First-principles data

With PBEsol, we obtain for Ti2W5 (Fmmm, No. 69) (uniaxial strain ∥ [100]: -1%) a density of electronic states g(E) within roughly 0.2 eV on either side of the Fermi level of 0.843 states/eV per atom, an energy difference ΔE with respect to the unstrained lattice of 1.667 meV per atom and a uniaxial tensile stress (negative in compression) of -3.321 GPa.

With LDA, we obtain for Cu2Re2PAs (P4mm, No. 99) (in the unit cell of Cu2Mn2PAs) a density of electronic states g(E) within roughly 0.2 eV on either side of the Fermi level of 0.890 states/eV per atom and a largest atomic spin magnetic moment of 0.000 μB.

With PBE, we obtain for SnWSe4 (P2/m, No. 10) a density of electronic states g(E) within roughly 0.2 eV on either side of the Fermi level of 0.367 states/eV per atom.

Calculations on a sheet of Pd5AlI2 (in-plane uniaxial ε = -0.75%, ⊥ shortest lattice translation) with PBEsol yield a density of electronic states g(E) within roughly 0.2 eV on either side of the Fermi level of 0.379 states/eV per atom, an energy difference ΔE with respect to the unstrained lattice of 0.296 meV per atom and a uniaxial membrane stress (negative in compression) of -0.599 N/m.